Simulation summary

1. CoPS4 (space group #12): r2SCAN+rVV10 average volume per atom 18.6 Å³ per atom